Calculated properties

compound & symmetry & system & theory & remark & result \\
\hline
monoclinic HfO2 & P21/c & Nb on Hf's site next to interstitial F, charge -1, spin 1/2, about C1 symmetry, nucleus: O with 1 Nb at 2.04 Å, 2 Hf at 2.09 to 2.15 Å and 1 F at 2.26 Å, 2.04 Å from the atom with the most spin & PBEsol on HSE06 geometries & - & ¹⁷O Fermi contact term 1.38 MHz; electron–nuclear dipolar coupling constant T for ¹⁷O (A∥ = A_iso + 2T) -4.50 MHz; electric quadrupole interaction constant eQV_zz/h of O-17 3.07 MHz; Voronoi spin population of the atom 0.029 electrons \\
clean α-Al2O3(0001) & - & W atom (in Cl2OW; bonded to O and 2 Cl, and to 2 O of the surface) of reacted WOCl4 (split into Cl2OW (on Al and O) and 2 × Cl (on Al)), coverage 0.73 per nm² & r2SCAN ΔSCF on r2SCAN+rVV10 geometries & its lab check passed, but had no case like this; its calibration, in a metal, may not carry over; other products may be lower; less sure, as electrons probably drifted into a level that the hole pulls down; less sure for a transition metal in a compound & EB(W 4f7/2) (adsorbate-free surface E_vac = 0, calibrated to one experimental line) 40.74 eV \\
(CH3)2NNH2 adsorbed on Ru(0001) precovered with 2.5 acac per nm² & - & 1.59 nm² cell, acac: acetylacetonate & optB88-vdW//rev-vdW-DF2 & the same calculation in rev-vdW-DF2 missed its lab check on clean surfaces & adsorption energy, with more negative values meaning stronger binding -1.32 eV \\
amorphous Si2N2O terminated with 1.7 NH2, 3.4 OH and 3.4 NH groups per nm² & - & etch step (*NH)2(*O)SiF + HCl(g) → (*NH)(*O)SiClF + *NH2 (HCl breaking the Si-N back bond), at the Si that starts bonded to F at 1.59, O at 1.64, N at 1.69 and N at 1.71 Å, whose 1.71 Å bond breaks, 1.18 nm² cell & r2SCAN+rVV10 & one patch of a glass that a learned potential made; one site of one small amorphous model; the saddle covers only a later part of the step; the surface is metastable, as it has a lower form & zero-point energy difference, transition state minus isolated reactants 0.17 eV \\
the reaction Ir(hfac)(CO)2(g) + 10 O3(g) + 5/2 H2(g) → Ir(s) + 7 CO2(g) + 10 O2(g) + 6 HF(g) & - & hfac: hexafluoroacetylacetonate & CCSD(T) with measured sublimation enthalpies & - & reaction enthalpy at 298 K -41.31 eV \\
precursor complex in the gas-phase ligand metathesis of Zr(CH3)2Cl2 with Al(CH3)3 giving Zr(CH3)3Cl and Al(CH3)2Cl & - & singlet & ωB97X-D3(BJ) & - & Zr-Cl internuclear distance for the bond broken in going from reactants to products 2.37 Å; Mayer bond order of the Zr–Cl bond broken in the reaction 1.11; Al-C internuclear distance for the bond broken in going from reactants to products 2.09 Å; Mayer bond order of the Al–C bond broken in the reaction 0.67; Zr–C distance (bond formed in the reaction) 2.43 Å; Mayer bond order for the zirconium–carbon bond established in the course of the reaction 0.52 \\
Co & P63/mmc, no. 194 & freestanding (10-10) thin film (t = 2.98 nm), 28 atomic layers, both faces Co-terminated and cut 0.71 Å above the next layer, 300 K, current along [0001] & RPBE on rescaled PBEsol geometries & not checked against measurements; a lower magnetic state may have been missed & width-normalised ballistic conductance for a chemical potential shift of -0.2 eV 39.3 G₀/nm; width-normalised ballistic conductance for a chemical potential shift of -0.1 eV 39.8 G₀/nm; width-normalised ballistic conductance for a chemical potential shift of +0.1 eV 43.1 G₀/nm; width-normalised ballistic conductance for a chemical potential shift of +0.2 eV 44.5 G₀/nm \\
ordered Hf0.5Zr0.5O2 & Pc, no. 7 & Rh at the Hf position (Rh_Hf), net spin 0 μB at charge -3 and 1 μB at charge -4, in a metastable form at charge -3 & HISS & it has rearranged away from the named sites; a lower electronic state was found; one charge is never the lowest (negative U); such values missed their lab check & Franck-Condon photoionization energy for electron release from charge -4 2.60 eV \\
reaction AlH(CH3)2* → Al(CH3)2* + H* on Al-terminated θ-CuAl2(001) precovered with 2.2 hfac per nm² & - & 1.83 nm² cell, hfac: hexafluoroacetylacetonate & RPBE//rev-vdW-DF2 & the layer has a lower arrangement that the search missed; counts from the reactant's rearranged layer; the search may have missed a lower arrangement of the layer; the clean surface's cell may differ in width & transition-state energy relative to that on the clean surface, both referenced to the gas phase 0.83 eV \\
gallium zinc oxide (amorphous, 2 Ga per 1 Zn) & - & Ga atom (bonded to 4 O at 1.81 to 1.96 Å) (the lower in coupling of 2 such), defect-free, quenched sample 4 & r2SCAN with semicore states & such values missed their lab check; a learned potential made the glass & ⁷¹Ga C_Q 21.5 MHz \\
orthorhombic Hf0.5Zr0.5O2(100) slab supported on non-crystalline SiO2 & - & O vacancy with added N (charge +5; 1.4 Å into the amorphous SiO2 from the interface; nearest its centre are N at 0.0 Å, O at 1.2 Å and O at 1.3 Å) in a stack & PBEsol on HSE06 geometries & atoms' shifts narrowly missed their lab check; one small model of the interface; the alloy is an ordered stand-in; includes a wider rearrangement of the stack; atoms move off their sites & defect-induced chemical shift of the oxygen 1s binding energy (initial state, one atom, higher-valued of 2 environments at 3.4 Å from the defect centre) 1.41 eV; initial-state Si 2p BE shift due to the defect for the atom with the lower of 2 distinct values 3.6 Å from its center 1.14 eV; defect-induced chemical shift of the silicon 2p binding energy (initial state, one atom, higher-valued of 2 environments at 3.6 Å from the defect centre) 1.33 eV; defect-induced initial-state O 1s core-level shift for one atom 3.7 Å from the defect center 1.20 eV \\
GaN (gallium nitride) & P63mc, no. 186 & ordered alloy formed by replacing 1 out of every 6 Ga atoms with Sc, wurtzite structure, neutral Ga5ScN6 cell of symmetry P31m, in shear on (10-10) along [-12-10], other stresses relaxed & DFT (r2SCAN) & - & true shear stress τ at γ = 21% 13.9 GPa; true shear stress τ at γ = 24.5% 14.6 GPa; true shear stress τ at γ = 26.3% 14.7 GPa; true shear stress τ at γ = 28% 14.6 GPa; true shear stress τ at γ = 29.8% 14.4 GPa; true shear stress τ at γ = 31.5% 13.9 GPa \\
C_O with added H near the a-SiO2/a-InGaZnO4 interface & - & 1.7 Å into the amorphous InGaZnO4 from interface 1 & TASK & one site in one model; a metastable level in HSE06; the passivant doesn't stay bonded at the defect; includes a wider rearrangement of the stack; an unsure charge correction; the same calculation in HSE06 missed its lab check & (+4/+3) charge transition level above the a-InGaZnO4 VBM 0.93 eV \\
Br-substituted H/4H-SiC(0001) (one H atop each outermost Si, 3.1 H per nm² replaced) & - & removal of one surface atom as SiBr(g), 0.98 nm² cell & HSE06//r2SCAN+rVV10 & not checked against measurements; an upper bound; on the hexagonally stacked one of this polytype's two terraces & removal energy at the easiest site found, with any ligands taken from the surface 9.24 eV \\
P/Rh(100) & - & 1.7 P atoms/nm², most stable site & BEEF-vdW on rescaled rev-vdW-DF2 geometries & the same calculation in rev-vdW-DF2 missed its lab check on pure metals & phosphorus adsorption energy ΔE_ads referenced to PH3(g) − 3/2 H2(g) (negative values are exothermic) -2.70 eV \\
bixbyite In2O3 & - & vanadium at the In position, charge 0, spin 1, on the In site with 6 O at a mean 2.19 Å, about C2 symmetry, nucleus: In with 6 O at 2.12 to 2.25 Å, 3.35 Å from the atom with the most spin, mean of 2 alike & PBEsol on HSE06 geometries & - & CQ(¹¹⁵In) -100 MHz; Voronoi spin population of the atom 0.008 electrons \\
Al & Fm-3m, no. 225 & substitutional Ga dopant (Ga_Al) & optB86b-vdW on r2SCAN geometries & not checked against measurements & E_sol(Ga) vs. bulk Ga 0.13 eV \\
(0001) face of beta-Si3N4 bearing 6.0 NH2 and 6.0 NH species per square nanometre & - & Ti atom (in Cl3H5HfN3Ti; bonded to 2 N and 3 Cl, and to N of the surface) of the adsorbed product of the step Hf-N-H* + TiCl4 → Hf-N-TiCl3* + HCl (earlier: HfCl4 binds at N-H and loses Cl as HCl, then NH3 replaces the grafted group's Cl with NH2, releasing HCl (three times)), coverage 0.67 per nm² & HSE06 ΔSCF on r2SCAN+rVV10 geometries & not checked against measurements; the product may have lower forms; less sure, as electrons probably drifted into a level that the hole pulls down; less sure for a transition metal in a compound & titanium 2p3/2 core-electron binding energy shift (ΔCEBE) from Ti bonded to 4 Cl in gaseous TiCl4 -4.33 eV \\
O vacancy near the SiO2/GaN interface, polar faces of GaN & - & 6.1 Å into the amorphous SiO2 from interface 1, the Ga face, (0001), of GaN against SiO2, total charge +1, reaction: Si-H-Si → Si-Si + H on a nearby anion & r2SCAN + harmonic transition-state theory & one path at one site in one model; more than one step, with one saddle converged; the products have a lower arrangement; only H's modes are counted; no tunnelling; not checked against measurements & ratio of reverse rate constants for H and D, kr(H)/kr(D), at 125 °C 4.7; ratio of reverse rate constants for H and D, kr(H)/kr(D), at 400 °C 2.7 \\
non-crystalline In–Ga–Zn oxide with [In]:[Ga]:[Zn] = 10:1:1 & - & O atom (bonded to 4 In; 3.37 Å from the defect) at an O vacancy holding two H (charge +2; as one H on metal and a hydroxyl; the missing O was bonded to 3 In and 1 Ga; nearest metals Ga at 1.8 Å, In at 2.2 Å, In at 2.5 Å, In at 2.8 Å and In at 3.6 Å) & DFT (r2SCAN) & such values missed their lab check; a learned potential made the glass; includes a lasting rearrangement of the glass & ¹⁷O quadrupole coupling C_Q (eQV_zz/h) 0.48 MHz; EFG asymmetry parameter η 0.67 \\
single Pt adatom on monolayer h-BN under 1.5% of biaxial tension & - & - & r2SCAN+rVV10 & - & distance to the closest N atom at the energetically most favorable site 2.00 Å; vertical distance above the outermost atom of the clean surface, at the minimum-energy site 2.05 Å; Bader charge at the most stable site -0.09 e; adatom local spin magnetic moment, magnitude, by Hirshfeld analysis at the energetically most favourable site 0.00 μB \\
non-crystalline In–Ga–Zn oxide with [In]:[Ga]:[Zn] = 5:1:6 & - & O atom (neighbours Ga at 1.82 Å (which has 5 O), Zn at 1.94 Å (4 O), In at 2.10 Å (6 O)), defect-free, quenched sample 6, 1 eV broadening, energy scale calibrated to ZnO's measured peak & r2SCAN with half a core hole & such values missed their lab check; a learned potential made the glass & O K-edge absorption onset at a cross section of 0.25 Mb 532.24 eV; O K-edge absorption centroid position in the 528–548 eV window 538.79 eV; O K-edge NEXAFS peak position (1st of 4) 534.4 eV; O K-edge absorption peak energy (2nd of 4 peaks) 536.3 eV; energy of the 3rd of 4 absorption maxima at the oxygen K edge 539.0 eV; energy of the 4th of 4 peaks in the oxygen K-edge X-ray absorption spectrum 541.4 eV \\
zincblende Si0.5Ge0.5 & - & missing Si atom next to Sn at the Ge position (v_Si–Sn_Ge), an ordered alloy, charge 0, spin 1, about C3v symmetry, nucleus: Si with 4 Ge at 2.39 to 2.41 Å, 2.4 Å from the atom with the most spin, mean of 6 alike & DD-PBE0 on HSE06 geometries & the ground state is unsure; probably depends on the cell's size; the isotropic part lacks core polarization & isotropic ²⁹Si hyperfine parameter A_iso -3.68 MHz; anisotropic part b of the silicon-29 hyperfine interaction (where A∥ = a + 2b) -2.24 MHz \\
A-La2O3 & - & C at the La position (C_La), net spin 0 μB at charge -1 and 1 μB at charge -2, in a metastable form at charge -1 & r2SCAN + one-dimensional multiphonon theory with HSE06 coupling & it has rearranged away from the named sites; one charge is never the lowest (negative U); the same atoms are lower as another defect; from an extrapolated curve; such values missed their lab check badly, and real capture can be far faster & σn(T = 300 K) for direct multiphonon capture of an electron at a defect of charge -1 4.2e-16 cm² \\
clean (111) surface of Cu2O & - & surface Cu atom (bonded to O, and to N of the adsorbate; 0.4 Å below the adsorbate-free surface's top heavy atom; one of 2 alike) beside intact adsorbed HfCp(NMe2)3, coverage 0.81 per nm² & r2SCAN+rVV10 & another termination may be more stable; the surface is metastable, as it has a lower form; partly dissociated, with a bond stretched by over 18% & internuclear distance of the copper-oxygen bond 1.87 Å; Cu–N bond length to the adsorbate 1.94 Å \\
reaction of H2O with Ti(OH)3(NHTiF3) in water to give Ti(OH)3(NH2) and TiF3(OH) & - & undissociated molecules at 1 mol/L in pure water, no explicit solvent & r2SCAN-D4/SMD//B3LYP-D4 & checked against only a few measurements & ΔrG(25 °C) -84.1 kJ/mol \\
TaSi2 (tantalum silicide) & P6222, no. 180 & Ir at the Ta position (Ir_Ta) & PBEsol on r2SCAN geometries & not checked against measurements & Ir impurity formation energy, referenced to bulk Ir and bulk Ta 1.26 eV \\
Ge(100)-(2×1) with H-Ge-Ge-H surface dimers & - & reaction Ge-H* + TiCl4 → Ge-Cl* + TiHCl3 (ligand's swap with surface hydrogen), 1.28 nm² cell & RPBE//r2SCAN+rVV10 & not checked against measurements & activation barrier relative to the adsorbed state 0.96 eV; ΔE‡ measured from the infinitely separated reactants 1.47 eV; reverse barrier from the adsorbed products 0.14 eV; overall barrier height, largest energy difference between any state and a later, higher one, counting desorption 1.47 eV \\
gas-phase reaction [La(OMe)3]2 → 2 La(OMe)3 & - & - & a collision-limit estimate on PBE0-D3(BJ) & not checked against measurements & log10 of an upper bound on the high-pressure rate constant in s⁻¹ at 200 °C -2.9; log10 of an upper bound on the high-pressure rate constant in s⁻¹ at 300 °C 0.9 \\
dissociation step *Hf(NH3)Br4 → *HfBr4 + *NH3 on the (100) facet of HfN terminated by both Hf and N & - & - & harmonic transition-state theory on optB88-vdW//rev-vdW-DF2 & the same calculation in rev-vdW-DF2 missed its lab check on barriers; a stray imaginary mode, so a lower structure may lie near; no saddle was found on the path & log10 k_fwd (s⁻¹) at 200 °C 5.7; log10 k_fwd (s⁻¹) at 300 °C 7.7; log10 k_fwd (s⁻¹) at 400 °C 9.1; log10 kb (s⁻¹ per site, unit coverages) at 300 °C 7.7 \\
gaseous Te(NHMe)(NEtMe) & - & name: (ethylmethylamido)(methylamido)tellurium & ωB97X-D3(BJ) & - & zero-point energy 4.510 eV \\
amorphous In-Zn oxide (In:Zn = 1:1) & - & O atom (bonded to 2 In and 1 Zn at 1.94 to 2.23 Å), defect-free, quenched sample 7 & r2SCAN with semicore states & such values missed their lab check; a learned potential made the glass & ¹⁷O quadrupole coupling C_Q (eQV_zz/h) -5.17 MHz \\